Task: estimate the PBEsol at r²SCAN's lattice result for the F_i–F_i pair in 4H-SiC (4H polytype, charge 0, C1 symmetry, local vibrational mode: the highest of 2, mainly a stretch of Si-F, in a phonon gap) (remark: its lab check passed, but had no case like this).
Answer: wave number within the harmonic approximation 679 1/cm

Task: estimate the harmonic transition-state theory on optB88-vdW//rev-vdW-DF2 result for the surface reaction Al(N(CH3)2)[MeC(NMe)2]* → Al(N(CH3)2)* + MeC(NMe)2* on IrAl(110) terminated by Al and Ir (Me-amd: N,N'-dimethylacetamidinate) (remark: the same calculation in rev-vdW-DF2 missed its lab check on barriers; DFT didn't follow the whole path).
Answer: lg(k_fwd/s⁻¹) at 200 °C 1.8, lg(k_fwd/s⁻¹) at 300 °C 3.5, lg(k_fwd/s⁻¹) at 400 °C 4.8 and log10 of the backward rate constant in site⁻¹ s⁻¹ at 300 °C and unit coverages 9.8

Q: What does HSE06 on r²SCAN geometries give for an O atom (bonded to 4 In at 2.09 to 2.22 Å) in amorphous In-Ga-Zn-O (In:Ga:Zn = 10:1:1) (undefected host, quenched structure no. 4) (remark: such values missed their lab check; a learned potential made the glass)?
A: The C_Q(¹⁷O) is -2.17 MHz.

Q: What does PBEsol ΔSCF on r²SCAN+rVV10 geometries give for a surface N atom (bonded to 3 Si; level with the surface's top heavy atom; one of 3 alike) of β-Si3N4(0001) with 6.0 Si-H and 6.0 NH per nm² (remark: its lab check passed, but had no case like this)?
A: The N 1s BE (vs. E_vac, one-point calibration to experiment) is 401.59 eV and the N 1s BE shift from the substrate signal is -0.03 eV.

Q: What does r²SCAN on r²SCAN+rVV10 geometries give for an F atom (in F4P; bonded to P; F-P 1.55 Å; one of 2 alike) of reacted PF5 (split into F4HOP (with OH from the slab, with no bond to the surface) and F (on Al)) on hydroxylated α-Al2O3(0001) slab carrying 15.3 bridging OH groups per square nanometer of surface (θ = 0.73 nm⁻²) (remark: other products may be lower)?
A: The Q_Bader of F (ground state) is -0.79 e, the Bader charge on F in the core-hole state, including the charge of the hole is 0.01 e and the extra electrons in the adsorbate's Bader volumes with the core hole relative to the ground state (overestimate of charge transfer) is 0.14.

Task: estimate the optB88-vdW//rev-vdW-DF2 result for the CCCCC* ⟶ CCC* + C2* dissociation on the mixed Ru/Si-terminated (110) facet of RuSi (CsCl type) (remark: the same calculation in rev-vdW-DF2 missed its lab check; the surface itself rearranges).
Answer: transition-state energy relative to the adsorbed reactant 1.38 eV

Q: What does r²SCAN give for hexagonal close-packed ruthenium (10-10) with a thin melt-quenched TiN cap layer (43 at./nm² overlayer, 2-sample average, termination with as-cut d12 = 0.78 Å, surface cell A = 92 Å²) (remark: a learned potential made the layer)?
A: The mean Ru–N bond distance across the interface between added atoms and substrate is 2.10 Å and the mean Ru–Ti bond distance across the interface between added atoms and substrate is 2.90 Å.

Q: What does HSE06 on r²SCAN geometries give for an O atom (bonded to 1 In, 1 Ga and 1 Zn at 1.83 to 2.10 Å) (the higher in coupling of 2 such) in a-InGaZnO4 model prepared by cooling at 3 K/ps (undefected host, quenched structure no. 1) (remark: such values missed their lab check; a learned potential made the glass)?
A: The C_Q(¹⁷O) is 5.09 MHz.